{"compound": "gaseous InF3⁻", "system": "doublet, anion of: indium trifluoride", "method": "ωB97X-D3(BJ)", "distance from the indium centre to a ligand fluorine atom [angstrom]": 2.024, "F-In-F bond angle [degrees]": 106}